Computed values

Formula & Symmetry & Case & Functional & Result \\
\hline
InSnSe3 & - & sheet & r2SCAN & ionization potential (IP) 5.95 eV \\
rutile tin dioxide & P4_2/mnm & point defect Ge(O), 25% Ge & LDA & reflectivity at 589 nm 35.23 %; Im(ñ) at 589 nm 1.716; index of refraction n for 193 nm light 1.677; Im(ñ) at 193 nm 1.204 \\